DFT results

| compound | symmetry | theory | remark | energy of mixing from NiCu3Al and NiAg3Al in the R3m structure [meV/atom] |
|---|---|---|---|---|
| NiCu2AgAl | Pm | MS-B86bl | doubtful: it includes the strain energy of another functional's geometry | 40.21 |